Simulation summary

low-density non-crystalline InGaZnO<sub>4</sub> (mass density 5.53 g/cm³), O atom (bonded to 1 In, 2 Ga and 1 Zn; 2.70 Å from the defect) at interstitial H (charge +1; as a hydroxyl; nearest metals Zn at 2.3 Å, Ga at 2.4 Å, Zn at 2.8 Å, Zn at 2.9 Å and Zn at 3.1 Å) by HSE06 on r2SCAN geometries (remark: such values missed their lab check; a learned potential made the glass) -> ¹⁷O quadrupolar coupling constant C_Q -4.08 MHz
amorphous InGaZnO_x (In/Ga/Zn molar ratio 1/1/4), O atom (bonded to 1 In and 3 Zn; 3.44 Å from the defect) at an O vacancy holding one H (charge -1; as H on metal; the missing O was bonded to 4 Zn; nearest metals Zn at 1.1 Å, Zn at 1.6 Å, Zn at 2.2 Å, Zn at 3.2 Å and Zn at 3.3 Å) by LAK on r2SCAN geometries (remark: such values missed their lab check; a learned potential made the glass; metals trap two of the electrons, and in HSE06 such forms are almost never as stable as charge +1; includes a lasting rearrangement of the glass) -> ¹⁷O quadrupolar coupling constant C_Q 2.54 MHz
amorphous In-Ga-Zn oxide (In:Ga:Zn = 2:1:1), O atom (bonded to 1 In, 1 Ga and 1 Zn; 2.83 Å from the defect) at an O vacancy (charge 0; the missing O was bonded to 4 In; nearest metals In at 1.9 Å, In at 2.2 Å, In at 2.6 Å, In at 2.7 Å and Zn at 3.2 Å) by DFT (r2SCAN) (remark: such values missed their lab check; a learned potential made the glass) -> ¹⁷O quadrupolar coupling constant C_Q 5.51 MHz, EFG tensor asymmetry 0.60
a-GaZnO (Ga:Zn = 1:1), O atom (bonded to 2 Ga and 1 Zn; 3.95 Å from the defect) at an O vacancy holding one H (charge +1; as H on metal; the missing O was bonded to 3 Ga; nearest metals Ga at 1.7 Å, Ga at 2.0 Å, Ga at 2.7 Å, Zn at 3.2 Å and Zn at 3.2 Å) by DFT (r2SCAN) (remark: such values missed their lab check; a learned potential made the glass; the sign means little, as η is near 1) -> ¹⁷O quadrupolar coupling constant C_Q 4.74 MHz, EFG tensor asymmetry 0.90
amorphous Ga2O3, O atom (bonded to 3 Ga at 1.83 to 1.93 Å), defect-free, quenched sample 4 by HSE06 on r2SCAN geometries (remark: such values missed their lab check; a learned potential made the glass) -> ¹⁷O quadrupolar coupling constant C_Q 5.03 MHz
amorphous In-Zn oxide (In:Zn = 1:3), O atom (bonded to 4 Zn; 3.28 Å from the defect) at an O vacancy (charge +2; the missing O was bonded to 4 Zn; nearest metals Zn at 2.4 Å, Zn at 2.5 Å, Zn at 2.6 Å, Zn at 2.6 Å and Zn at 3.3 Å) by LAK on r2SCAN geometries (remark: such values missed their lab check; a learned potential made the glass; includes a lasting rearrangement of the glass) -> ¹⁷O quadrupolar coupling constant C_Q 2.10 MHz
amorphous InGaZnO_x (In/Ga/Zn molar ratio 1/2/1), O atom (bonded to 1 In and 2 Ga; 3.49 Å from the defect) at interstitial H (charge +1; as a hydroxyl; nearest metals Zn at 2.4 Å, Zn at 2.5 Å, Zn at 2.7 Å, Ga at 3.1 Å and Ga at 3.1 Å) by LAK on r2SCAN geometries (remark: such values missed their lab check; a learned potential made the glass; the sign means little, as η is near 1) -> ¹⁷O quadrupolar coupling constant C_Q -2.95 MHz
amorphous Ga-Zn oxide (Ga:Zn = 2:1), O atom (bonded to 3 Ga at 1.85 to 2.20 Å), defect-free, quenched sample 2 by HSE06 on r2SCAN geometries (remark: such values missed their lab check; a learned potential made the glass) -> ¹⁷O quadrupolar coupling constant C_Q 4.82 MHz